DFT results

When the (100) surface plane of Hf4Ru3Ir (I4/mmm) (4.6 Å film) is calculated with HSE06 (remark: doubtful: it includes the strain energy of another functional's geometry), the surface energy is 2.19 J m-2.
We ran PET-OMat-S (machine-learned potential) on the (110) surface plane of HfCoNiIn (F-43m) (6.6 Å film) and found that its surface energy is 1.57 J m-2.
When the (100) surface plane of Y2PdGe (P2_1/m) (10.8 Å film) is calculated with LDA (remark: doubtful: it includes the strain energy of another functional's geometry), the surface energy is 1.04 J m-2.
We ran r2SCAN+SOC on the (100) surface plane of Zr2IrPtSi2 (Pmn2_1) (7.8 Å film) (remark: doubtful: it includes the strain energy of another functional's geometry) and found that its surface energy is 2.47 J m-2.
We ran MACE-MPA-0 (machine-learned potential) on the (001) surface of HfCo4Ge6 (I-42m) (4.3 Å film) and found that its surface energy is 1.41 J m-2.
We ran PBEsol on the (11-20) surface plane of Fe2Co2Ni (R3m) (6.2 Å film) and found that its surface energy is 2.76 J m-2.
When the (010) surface of MgZn6Ga2 (Immm) (11.1 Å film) is calculated with PBEsol, the surface energy is 1.01 J m-2.
We ran PET-OMAD-S (machine-learned potential) on the (100) surface plane of HfNi7As2 (I4/mmm) (3.7 Å film) and found that its surface energy is 1.81 J m-2.
When the (100) surface plane of LuCu2Si2 (I4/mmm) (7.7 Å film) is calculated with PBEsol+D3 (remark: doubtful: it includes the strain energy of another functional's geometry), the surface energy is 2.30 J m-2.
We ran r²SCAN on the (100) surface of Zr3GaO (Cmcm) (6.9 Å film) and found that its surface energy is 1.95 J m-2.
We ran AM05 on the (010) surface plane of CsMgInAs2 (C2/m) (4.4 Å film) and found that its surface energy is 0.41 J m-2.
When the (100) surface of La2Rh2Bi (P4/mbm) (7.7 Å film) is calculated with PBEsol, the surface energy is 1.03 J m-2.
We ran r2SCAN+SOC on the (110) surface plane of PdNi2Sn4 (C2/m) (7.8 Å film) (remark: doubtful: it includes the strain energy of another functional's geometry) and found that its surface energy is 1.08 J m-2.
We ran PET-MAD-S 1.6 (machine-learned potential) on the (110) surface plane of TiNbC2 (P4/mmm) (6.6 Å film) and found that its surface energy is 1.74 J m-2.
We ran LDA on the (10-10) surface of Sc3NiAl5 (P-62m) (5.8 Å film) (remark: doubtful: it includes the strain energy of another functional's geometry) and found that its surface energy is 1.76 J m-2.
We ran PET-MAD-S 1.6 (machine-learned potential) on the (11-20) surface plane of SnSi8C (R3m) (7.5 Å film) and found that its surface energy is 0.93 J m-2.
We ran PBEsol on the (100) surface plane of Cd3Hg2S4Se (I-4m2) (4.2 Å film) and found that its surface energy is 0.28 J m-2.
When the (100) surface plane of Hf2TiGa2 (P4/mbm) (6.9 Å film) is calculated with PBEsol, the surface energy is 2.37 J m-2.
We ran PBEsol+D3(BJ) on the (010) surface of AgCd2GaSe4 (Cm) (8.4 Å film) (remark: doubtful: it includes the strain energy of another functional's geometry) and found that its surface energy is 0.53 J m-2.
We ran r²SCAN on the (010) surface plane of Ga3AlAs2Sb2 (Cm) (10.5 Å film) and found that its surface energy is 0.58 J m-2.
We ran r²SCAN on the (100) surface plane of CsCo2S2 (I4/mmm) (5.6 Å film) (remark: doubtful: it includes the strain energy of another functional's geometry) and found that its surface energy is 0.67 J m-2.
When the (11-20) surface plane of HfTaCN (R-3m) (7.9 Å film) is calculated with PBEsol, the surface energy is 3.28 J m-2.
When the (100) surface plane of Nb2NiGe2 (C2/m) (12.8 Å film) is calculated with PET-OMat-S (machine-learned potential), the surface energy is 1.63 J m-2.
We ran optB86b-vdW on the (001) surface plane of Ba2In2O5 (C2/m) (17.8 Å film) (remark: doubtful: it includes the strain energy of another functional's geometry) and found that its surface energy is 1.16 J m-2.
We ran r2SCAN+SOC on the (010) surface plane of Ti4MoBi (C2/m) (6.8 Å film) (remark: doubtful: it includes the strain energy of another functional's geometry) and found that its surface energy is 1.90 J m-2.
When the (110) surface plane of MnNiN2 (I-42d) (4.5 Å film) is calculated with HSE06 (remark: doubtful: it includes the strain energy of another functional's geometry), the surface energy is 1.26 J m-2.
We ran r²SCAN on the (100) surface of ZrRhPdAl (I-4m2) (6.2 Å film) and found that its surface energy is 1.82 J m-2.
We ran HSE12 on the (010) surface of Ba2MgAl2As4 (C2/m) (6.1 Å film) (remark: doubtful: it includes the strain energy of another functional's geometry) and found that its surface energy is 0.92 J m-2.
We ran WC on the (110) surface of Ba3ZnN2O (P4/mmm) (14.4 Å film) (remark: doubtful: it includes the strain energy of another functional's geometry) and found that its surface energy is 0.39 J m-2.
We ran r2SCAN+rVV10 on the (010) surface plane of InAl2AsSb2 (Imm2) (12.9 Å film) (remark: doubtful: it includes the strain energy of another functional's geometry) and found that its surface energy is 0.74 J m-2.
We ran r2SCAN+rVV10 on the (100) surface plane of Ru2AlP (Cmcm) (6.1 Å film) and found that its surface energy is 2.41 J m-2.
When the (010) surface of Ba4SrAu (P21/m) (16.7 Å film) is calculated with HISS (remark: doubtful: it includes the strain energy of another functional's geometry), the surface energy is 0.29 J m-2.